First-principles data

C5Si4Ti (R3m, No. 160), biaxially strained by +2.4% in the (11-20) plane | PBE | cell parameter along the c axis: 39.88 Å | mass density: 3.193 g/cm^3 | mean nearest-neighbour distance: 1.929 Å | shortest Ti–neighbor distance in the first coordination shell: 2.009 Å | longest Ti–X distance (X = first-shell neighbor): 2.131 Å | lattice strain perpendicular to the (11-20) planes: -0.848 %
B2NSb (P-6m2) | rev-vdW-DF2 (remark: doubtful) | cell parameter along the c axis: 6.290 Å
Pb2ZrTiO6 (PZT 50/50) (P4mm, No. 99), uniaxially strained by +1.6% along [100] | PBEsol | cell parameter along the c axis: 4.224 Å | mass density: 7.933 g/cm^3 | mean nearest-neighbour distance: 2.044 Å | shortest Ti–neighbor distance in the first coordination shell: 1.759 Å | longest Ti–X distance (X = first-shell neighbor): 1.973 Å | strain averaged over the two transverse directions: -0.572 %
Al2O6ScY (P-3m1, No. 164), biaxially strained by +0.5% in the (10-10) plane | PBE | cell parameter along the c axis: 11.62 Å | mass density: 4.149 g/cm^3 | mean nearest-neighbour distance: 1.941 Å | shortest Al–neighbor distance in the first coordination shell: 1.852 Å | longest Al–X distance (X = first-shell neighbor): 1.942 Å | lattice strain perpendicular to the (10-10) planes: -0.481 %
TiCoNiSi6 (I4mm), +4.5% uniaxial strain along [100] | PBE | cell parameter along the c axis: 18.77 Å | mass density: 4.234 g/cm^3 | mean nearest-neighbour distance: 2.361 Å | shortest Co–neighbor distance in the first coordination shell: 2.273 Å | longest Co–X distance (X = first-shell neighbor): 2.373 Å | strain averaged over the two transverse directions: -1.185 %
Ba2O9SrTi3 (Pm, No. 6), biaxially strained by +2.4% in the (001) plane | r²SCAN (remark: doubtful) | cell parameter along the c axis: 11.72 Å | longest Ba–X distance (X = first-shell neighbor): 2.946 Å | lattice strain perpendicular to the (001) planes: -2.204 %
Re4S2SeTe5 (P3m1) | rev-vdW-DF2 (remark: doubtful) | cell parameter along the c axis: 27.18 Å
BaCaO6Ti2 (P4mm, No. 99) | PBE (remark: doubtful) | cell parameter along the c axis: 8.389 Å
alpha-tin monoxide (P4/nmm, No. 129), biaxially strained by -0.8% in the (100) plane | PBE+D3(BJ) | cell parameter along the c axis: 4.710 Å | mass density: 6.448 g/cm^3 | mean nearest-neighbour distance: 2.237 Å | shortest O–neighbor distance in the first coordination shell: 2.237 Å | longest O–X distance (X = first-shell neighbor): 2.248 Å | lattice strain perpendicular to the (100) planes: 0.808 % [experimental value: unstrained SnO (tetragonal, P4/nmm): a = 3.8, c = 4.84 Å, density = 6.446 g/cm³ (273 K)]
ordered GeS0.25Se0.75 (Pm, No. 6) | rev-vdW-DF2 | cell parameter along the c axis: 10.87 Å | mass density: 5.085 g/cm^3 | mean nearest-neighbour distance: 2.529 Å | conventional-cell β: 90.39 degrees
AlGa2InSb4 (Pm, No. 6), biaxially strained by +1.6% in the (001) plane | PBE (remark: doubtful: the k-mesh, or the interpolation on it, may be too coarse) | cell parameter along the c axis: 8.876 Å | mass density: 4.934 g/cm^3 | mean nearest-neighbour distance: 2.728 Å | shortest In–neighbor distance in the first coordination shell: 2.856 Å | longest In–X distance (X = first-shell neighbor): 2.867 Å | lattice strain perpendicular to the (001) planes: -1.010 %
Pb2ScTe3F (I4mm), at 3 GPa | PBE (remark: doubtful) | cell parameter along the c axis: 14.32 Å